Simulation summary

LaAu2Si2 (I4/mmm), -1.5% biaxial strain in the (001) plane, other dimensions held by PET-MAD-S 1.6 (machine-learned potential) => energy relative to the unstrained structure 6.821 meV per atom, average of the two in-plane principal stresses (tension taken as positive) -3.894 GPa
tetragonal gold zinc tin telluride (Au2ZnSnTe4) (I-42m), +1.12% [110]/[001] shear strain by MACE-MPA-0 (machine-learned potential) => energy relative to the unstrained structure 0.167 meV per atom, shearing stress (τ) 0.146 GPa